DFT results

alpha-Al₂O₃, Mo at the Al position, overall spin moment 2 μB when the defect charge is +1, 3 μB when it is 0 by HISS (remark: such values missed their lab check) → vertical emission energy for recombination of a conduction band electron with the defect in charge state +1 4.37 eV, vertical excitation energy from the defect level to the CBM, initial charge state 0 6.70 eV, vertical luminescence energy for valence-band hole capture, initial defect charge 0 2.74 eV, vertical photoionisation energy for hole release from charge state +1 5.08 eV